First-principles data

[SOGGA] MnFe5Ni4 (P4mm, #99), (1 1 0) surface, 6.9 Å thick (remark: doubtful: the run may have ended in a false, metastable or unconverged electronic or spin state): vacuum work function = 4.53 eV
[HSE] La5Ir2Zn5, (100) film, about 12 Å thick (on the ordered crystal's own axes), with Sc for the outermost La: vacuum work function = 3.07 eV
[GGA-PBEsol] CaMgBi, (100)-oriented slab, ca. 9 Å thick, in the ordered crystal's own setting, outermost Ca sites occupied by Ba: vacuum work function = 3.15 eV
[r²SCAN] CaMgCu (Pbcm, #57), (1 0 0) surface, 11.4 Å thick: vacuum work function = 2.79 eV
[HSE] TiW2Mn (F-43m, #216), (1 1 0) surface, 4.3 Å thick: vacuum work function = 4.50 eV
[GGA-PBEsol] TaH2 (tantalum dihydride), (111)-oriented slab, thickness ≈ 10 Å, N substituted for the outermost H: vacuum work function = 5.15 eV
[HSE12] Hf2ZrNi (P4/mmm), (110) surface, 11.2 Å film: vacuum work function = 3.65 eV
[HSE] Y2ZrAs3 (I4/mmm, #139), (1 1 0) surface, 5.6 Å thick: vacuum work function = 3.42 eV
[r2SCAN+SOC] La3Ta2N6 (I4/mmm), (101) surface, 4.0 Å film: vacuum work function = 2.52 eV
[r²SCAN] NbSn3S8, neutral tin vacancy defect (VSn) (site 2 of 2) in a sheet, 36-site supercell: vacuum work function = 6.61 eV
[MS0] BaMgGaSn2 (I-4m2, #119), (1 0 0) surface, 9.4 Å thick: vacuum work function = 3.19 eV
[HISS] YFePdSi2 (I-4m2, #119), (1 0 0) surface, 5.9 Å thick (remark: doubtful): vacuum work function = 4.09 eV
[vdW-DF-cx] AgCu (R-3m, #166), (11-20) surface, 4.1 Å thick: vacuum work function = 4.24 eV
[MS-B86bl] InAu2Sb (P-6m2, #187), (11-20) surface, 8.6 Å thick: vacuum work function = 4.36 eV
[rVV10] Ag2BrCl3 (Pm, #6), 2D form, 1L (remark: doubtful): vacuum work function = 7.04 eV
[GGA-PBEsol] Ba3Sr2Ca (Cmmm), (100) surface, 16.6 Å film: vacuum work function = 2.50 eV
[rev-vdW-DF2] CaPtPdIn (F-43m, #216), (1 1 0) surface, 9.4 Å thick (remark: doubtful): vacuum work function = 3.32 eV
[GGA-PBEsol] Mg6Ir2Ag (P-3m1, #164), (10-10) surface, 7.9 Å thick: vacuum work function = 3.88 eV
[HSE] WPt2Ni2 (C2/m, #12), (1 0 0) surface, 9.0 Å thick: vacuum work function = 4.86 eV
[GGA-PBEsol] Au2Sn3 (R-3c, #167), (10-11) surface, 11.7 Å thick: vacuum work function = 4.47 eV
[HISS] AgCu6 (Immm, #71), (1 0 0) surface, 3.9 Å thick (remark: doubtful): vacuum work function = 4.29 eV
[HSEsol] MnRhTe (F-43m, #216), (1 1 0) surface, 6.4 Å thick: vacuum work function = 4.50 eV
[r2SCAN+rVV10] HfSn4SSe9, As substituting for Se (site 2 of 9) in a sheet, 1 in 18 (remark: doubtful): vacuum work function = 6.02 eV
[HSE] Ti3RhZn2 (P4mm), (110) surface, 8.8 Å film: vacuum work function = 4.63 eV